Computed values

compound; case; theory; remark; result
Si(OH)3-NH2 + H3PO4 reaction in water (Si–N bond breaking, silicon nitride cluster model); with 6 extra explicit water molecules and 1 M etchant, via an associative route; r²SCAN-D4/SMD//B3LYP-D4; this method missed its lab check; "free energy of the pre-reaction complex with respect to the isolated reactants at 25 °C -13.8 kJ mol⁻¹; ΔGIM relative to the sum of the isolated reactants (adduct intermediate, T = 25 °C) -33.5 kJ mol⁻¹; relative free energy of TS2 at 25 °C (Si-N cleavage, separated reactants taken as zero) -4.3 kJ mol⁻¹; free energy of the product complex with respect to the isolated reactants at 25 °C -72.6 kJ mol⁻¹"
HF-assisted H2O2 oxidation of the Si-Si bond of the Si model cluster Si(SiH3)2F-SiH3 in aqueous solution; 1 mol dm⁻³ preassociated etchant, 3 further water molecules treated explicitly, oxidation in more than one elementary step; r²SCAN-D4/SMD//B3LYP-D4; this method missed its lab check; "free energy of the pre-reaction complex with respect to the isolated reactants at 25 °C 23.3 kJ mol⁻¹; activation free energy ΔG‡ from the isolated reactants to TS1 at 25 °C (H transfer with formation of the Si-O bond) 43.4 kJ mol⁻¹; ΔGIM relative to the sum of the isolated reactants (adduct intermediate, T = 25 °C) 44.1 kJ mol⁻¹; relative free energy ΔG of transition state 2 (3 H transfers accompanying Si–O formation and rupture of Si–Si and O–O) at 25 °C with the separated reactants taken as zero 54.3 kJ mol⁻¹; free energy of the product complex with respect to the isolated reactants at 25 °C -490.7 kJ mol⁻¹"
aqueous etch step in which H3PO4 cleaves the Si-O bond of SiF2-O in the ring cluster SiF2O(SiH2O) used to model strained SiO2; with 3 extra explicit water molecules and 1 M etchant, via an associative route; LC-ωPBE-D3(BJ)/SMD//B3LYP-D4; this method missed its lab check; "free energy of the pre-reaction complex with respect to the isolated reactants at 25 °C 23.8 kJ mol⁻¹; free energy of intermediate 1 (adduct) at 25 °C with respect to the separated reactants -12.4 kJ mol⁻¹; G(TS2, 2 H transfers) − G(separated reactants) at 25 °C -12.0 kJ mol⁻¹; relative free energy at 25 °C of the adduct formed as the second intermediate, with the sum of the isolated reactants set to zero -31.0 kJ mol⁻¹; ΔG(25 °C) for separated reactants → TS3 (H transfer accompanying Si–O formation) 14.8 kJ mol⁻¹; G_rel of the 3rd intermediate (adduct, T = 25 °C, zero at isolated reactants) -23.6 kJ mol⁻¹"
NH3-promoted aqueous-phase hydrolysis of the Si-O linkage in the Si(OH)F2-OSi(OH)3 cluster representing SiO2; with 3 extra explicit water molecules and 1 M etchant, via an associative route; ωB97M-V/SMD//B3LYP-D4; this method missed its lab check; "free energy of the pre-reaction complex with respect to the isolated reactants at 25 °C -13.6 kJ mol⁻¹; activation free energy ΔG‡ from the isolated reactants to TS1 at 25 °C (H transfer with formation of the Si-O bond) 14.0 kJ mol⁻¹; ΔGIM relative to the sum of the isolated reactants (adduct intermediate, T = 25 °C) -32.3 kJ mol⁻¹; relative free energy of TS2 at 25 °C (Si-O cleavage, separated reactants taken as zero) 24.4 kJ mol⁻¹; free energy of the product complex with respect to the isolated reactants at 25 °C -2.2 kJ mol⁻¹"
the aqueous cleavage of the Si-O bond of Si(CH=CH2)(CH3)2-OSiH3 (a cluster model of a silylated oxide or low-k film) by OH⁻; 3 further explicit waters, etchant at 1 mol/L, associative path; r²SCAN-D4/SMD//B3LYP-D4; this method missed its lab check; "free energy of the pre-reaction complex with respect to the isolated reactants at 25 °C 34.0 kJ mol⁻¹; ΔG‡(TS1) vs. separated reactants (Si–O formation, 25 °C) 61.7 kJ mol⁻¹; ΔGIM relative to the sum of the isolated reactants (adduct intermediate, T = 25 °C) 58.4 kJ mol⁻¹; relative free energy of TS2 at 25 °C (Si-O cleavage, separated reactants taken as zero) 62.1 kJ mol⁻¹; free energy of the product complex with respect to the isolated reactants at 25 °C -5.6 kJ mol⁻¹"
the aqueous cleavage of the Si-N bond of SiF3-N(SiH3)2 (a cluster model of silicon nitride) by acetic acid; 3 further explicit waters, etchant at 1 mol/L, associative path; r²SCAN-D4/SMD//B3LYP-D4; this method missed its lab check; "free energy of the pre-reaction complex with respect to the isolated reactants at 25 °C 28.3 kJ mol⁻¹; free energy of intermediate 1 (adduct) at 25 °C with respect to the separated reactants 6.4 kJ mol⁻¹; relative free energy at 25 °C of the adduct formed as the second intermediate, with the sum of the isolated reactants set to zero 7.1 kJ mol⁻¹; free energy of the third transition state (2 hydrogen transfers) relative to the isolated reactants at 25 °C 35.5 kJ mol⁻¹; G_rel of the 3rd intermediate (adduct, T = 25 °C, zero at isolated reactants) 9.3 kJ mol⁻¹; Gibbs energy of the fourth transition state relative to the separated reactants (Si-O forms and 3 H transfers, 25 °C) 29.4 kJ/mol"
aqueous-phase hydrolysis of the Si-O linkage by water in the Si(OSiH3)F2-OSiH3 cluster representing SiO2; associative mechanism, in pure water, 4 extra water molecules treated explicitly; LC-ωPBE-D3(BJ)/SMD//B3LYP-D4; this method missed its lab check; "free energy of the pre-reaction complex with respect to the isolated reactants at 25 °C 30.0 kJ mol⁻¹; ΔG‡(TS1) vs. separated reactants (Si–O formation, 25 °C) 49.1 kJ mol⁻¹; free energy of intermediate 1 (adduct) at 25 °C with respect to the separated reactants 31.4 kJ mol⁻¹; Gibbs free energy change from the isolated reactants to the second transition state (hydrogen transfer) at 25 °C 33.6 kJ mol⁻¹; relative free energy at 25 °C of the adduct formed as the second intermediate, with the sum of the isolated reactants set to zero 29.1 kJ mol⁻¹; free energy of the third transition state (2 hydrogen transfers) relative to the isolated reactants at 25 °C 44.0 kJ mol⁻¹"
aqueous cleavage of the Si-O bond of Si(CH=CH2)(CH3)2-OSiH3 (a cluster model of a silylated oxide or low-k film) by water (helped by H3PO4); with 3 extra explicit water molecules and 1 M etchant, via an associative route; ωB97M-V/SMD//B3LYP-D4; this method missed its lab check; "free energy of the pre-reaction complex with respect to the isolated reactants at 25 °C 20.2 kJ mol⁻¹; free energy of activation from the separated reactants to the first transition state at 25 °C (Si–O bond formation with 2 hydrogen transfers) 102.3 kJ mol⁻¹; ΔGIM relative to the sum of the isolated reactants (adduct intermediate, T = 25 °C) 100.5 kJ mol⁻¹; free energy of the product complex with respect to the isolated reactants at 25 °C 35.2 kJ mol⁻¹"
acid hydrolysis of the Si-C bond of Si(OH)3-CH2F by H3O⁺ in water (cluster model of an as-deposited or plasma-treated low-k film); with 3 extra explicit water molecules and 1 M etchant, via an associative route; PBE0-D3(BJ)/SMD//B3LYP-D4; "this method missed its lab check; probably too high, as the hydronium must stay beside the bond"; "free energy of the pre-reaction complex with respect to the isolated reactants at 25 °C 22.6 kJ mol⁻¹; ΔG‡(TS1) vs. separated reactants (Si–O formation, 25 °C) 65.5 kJ mol⁻¹; ΔGIM relative to the sum of the isolated reactants (adduct intermediate, T = 25 °C) 58.3 kJ mol⁻¹; G_rel of TS2 (Si–C scission + 2 H transfers, 25 °C, zero at isolated reactants) 189.7 kJ mol⁻¹; free energy of the product complex with respect to the isolated reactants at 25 °C -68.3 kJ mol⁻¹"
the aqueous cleavage of the B-O bond of [BF3-OH]⁻ by HF with H3O⁺; 3 further explicit waters, etchant at 1 mol/L, its parts already together, direct path with no adduct; ωB97M-V/C-PCM//B3LYP-D4; this method missed its lab check; free energy of the pre-reaction complex with respect to the isolated reactants at 25 °C -21.7 kJ mol⁻¹